Computed values

Task: estimate the MS-B86bl result for NbTi [P-6m2, #187] ((3+3) SL).
Answer: electronic density of states near the Fermi level (within about 0.4 eV) 1.362 states/eV per atom

Q: What does r2SCAN give for W [Im-3m]?
A: The electronic density of states near the Fermi level (within about 0.4 eV) is 0.431 states/eV per atom, the G_Hill is 160.7 GPa, the aggregate Young's modulus Y (VRH) is 412.8 GPa, the single-crystal elastic constant C11 is 553.1 GPa, the single-crystal elastic constant C12 is 203.2 GPa and the single-crystal elastic constant C44 is 151.8 GPa.
In the lab, it shows a shear modulus of 160 GPa (bcc, polycrystal), a Young's modulus of 411 GPa (isotropic), a C11 of 533 GPa (bcc), a C12 of 203 GPa (bcc, single crystal) and a C44 of 161 GPa (bcc, single crystal, 298 K).